DFT results

Within LDA, Sn3PbSeS3 [P4/mmm] (remark: doubtful: the cell and its end members may not have kept one structure) is found to have an energy of mixing from Pb4SeS3 and Sn4SeS3 in the Pm-3m structure of 4.752 meV/atom.